Simulation summary

Cm2ReO5 [I4/m]; r2SCAN meta-GGA; formation energy relative to the convex hull: 7 meV atom⁻¹; cohesive energy (E_coh): 6.56 eV per atom; D_calc: 11.15 g/cm3; total magnetic moment: 0.00 μB per formula unit; ΔHf (incl. SOC): -2.863 eV per atom
K2TlAcO4 [P2/m]; r2SCAN meta-GGA; formation energy relative to the convex hull: 62 meV atom⁻¹; cohesive energy (E_coh): 4.25 eV per atom; D_calc: 6.65 g/cm3; ΔHf (incl. SOC): -1.904 eV per atom